Calculated properties

willemite-II Si3N4 (I-43d) (-2.4% [111] uniaxial strain) was studied in GFN1-xTB (tight binding) (remark: doubtful), where its hole effective mass (harmonic mean over directions) equals 2.289 m0.
Al3 As5 Ga3 Sb1 (Cm) was studied in PBE+D3(BJ), where its hole effective mass (harmonic mean over directions) equals 0.144 m0.
Al3 As2 P1 (P3m1) ([11-20], [0001] shear strain component = +4.5%) was studied in PBE+D3, where its hole effective mass (harmonic mean over directions) equals 0.282 m0.
Within GGA-PBE, Sn2GeSeTe2 (P3m1) (+1.5% shear strain between [1-100] and [0001]) (remark: doubtful: the gap is so narrow that the bands may be inverted) is found to have a hole effective mass (harmonic mean over directions) of 0.089 m0.
carobbiite (KF) (-1% [001] uniaxial strain) was studied in revPBE+D3(BJ) (remark: doubtful), where its hole effective mass (harmonic mean over directions) equals 2.896 m0.
Within GLLB-SC, Ba1 O6 Sr1 Ti2 (Fm-3m) (remark: doubtful) is found to have a hole effective mass (harmonic mean over directions) of 1.374 m0.
MgPb3S2Se2 (Cm) was studied in GGA-PBEsol, where its hole effective mass (harmonic mean over directions) equals 0.193 m0.
Within AM05, NaAgNb2O6 (R3) (remark: doubtful) is found to have a hole effective mass (harmonic mean over directions) of 2.029 m0.
Cd1 Mg2 Se4 Zn1 (Pm) was studied in r2SCAN+D3(BJ), where its hole effective mass (harmonic mean over directions) equals 0.456 m0.
Within LDA, cubic Rb2AgSbCl6 ((111) in-plane biaxial strain of -1.2%) is found to have a hole effective mass (harmonic mean over directions) of 0.311 m0, a total energy per atom referenced to zero strain of 0.951 meV/atom and a mean in-plane stress (negative in compression) of -0.413 GPa.
Within SCAN, Al2 Ga1 In1 N4 (P-42m) is found to have a hole effective mass (harmonic mean over directions) of 0.511 m0.
CdMgO2 (R-3m) was studied in GGA-PBEsol (remark: doubtful), where its hole effective mass (harmonic mean over directions) equals 1.227 m0.